DFT results

r2SCAN+D3(BJ) gives Ag<sub>5</sub>In<sub>4</sub>Sn (space group Cm) ((010) in-plane biaxial strain of +2%) a DOS near E<sub>F</sub> (about ±0.2 eV) of 0.316 states/eV per atom.
PBEsol predicts that PtPdSi<sub>2</sub> (space group Pmn2<sub>1</sub>) ((001) in-plane biaxial strain of -3%) has a DOS near E<sub>F</sub> (about ±0.2 eV) of 0.258 states/eV per atom.
PBE gives W<sub>2</sub>MoCrN<sub>4</sub> (space group P3m1) (+2% biaxial strain parallel to (10-10), zero out-of-plane strain) (remark: doubtful) a DOS near E<sub>F</sub> (about ±0.2 eV) of 0.495 states/eV per atom, an E(ε) − E(0) of 19.81 meV per atom and a mean in-plane stress σ<sub>∥</sub> (positive = tensile) of 15.65 GPa.
PBE gives Hf2Ti2NbN5 (space group Cm) (+2% uniaxial strain along [001], other dimensions held) a DOS near E<sub>F</sub> (about ±0.2 eV) of 0.322 states/eV per atom.
PBEsol gives alpha-Sr2VO4 (space group I4/mmm) (+1.5% biaxial strain in the (110) plane) a DOS near E<sub>F</sub> (about ±0.2 eV) of 0.322 states/eV per atom, a spin polarization near E<sub>F</sub> of 82.68 %, a largest atomic spin magnetic moment of 0.594 μB, an E(ε) − E(0) of 4.778 meV per atom and a mean in-plane stress σ<sub>∥</sub> (positive = tensile) of 3.987 GPa.
PBE predicts that ordered Sn<sub>0.125</sub>Si<sub>0.375</sub>Ge<sub>0.5</sub> (space group P3m1) ((11-20) in-plane biaxial strain of -0.5%) has a DOS near E<sub>F</sub> (about ±0.2 eV) of 0.025 states/eV per atom.
RPBE predicts that TiRuO4 (space group Cmmm) (+3% biaxial strain in the (100) plane) has a DOS near E<sub>F</sub> (about ±0.2 eV) of 0.613 states/eV per atom, a spin polarization near E<sub>F</sub> of -52.91 % and a largest atomic spin magnetic moment of 1.223 μB.
r2SCAN+SOC predicts that InBSb<sub>2</sub> (space group P3m1) has a DOS near E<sub>F</sub> (about ±0.2 eV) of 0.193 states/eV per atom and a mean Fermi velocity ⟨v<sub>F</sub>⟩ of 4.177 10⁵ m/s.
PBEsol gives Au<sub>4</sub>PbBi (space group F-43m) a DOS near E<sub>F</sub> (about ±0.2 eV) of 0.367 states/eV per atom.
r2SCAN predicts that TaWTe<sub>8</sub> (space group P422) (-1.5% uniaxial strain parallel to [001]) has a DOS near E<sub>F</sub> (about ±0.2 eV) of 0.324 states/eV per atom.
PBEsol predicts that Na (space group Im-3m) has a DOS near E<sub>F</sub> (about ±0.2 eV) of 0.453 states/eV per atom, a mean Fermi velocity ⟨v<sub>F</sub>⟩ of 10.81 10⁵ m/s, a Voigt–Reuss–Hill shear modulus of 2.81 GPa, a polycrystalline Young's modulus (Hill) of 7.53 GPa, a c<sub>11</sub> of 8.81 GPa and a c<sub>12</sub> of 7.42 GPa. In the lab, it shows a shear modulus of 2.53 GPa (bcc, 298 K), a Young's modulus of 6.8 GPa (bcc), a C11 of 7.4 GPa (bcc, single crystal, 300 K, adiabatic) and a C12 of 6.33 GPa (bcc).
LAK gives AuBiH<sub>4</sub> (space group Cmmm) (external pressure of 3 GPa) a DOS near E<sub>F</sub> (about ±0.2 eV) of 0.203 states/eV per atom.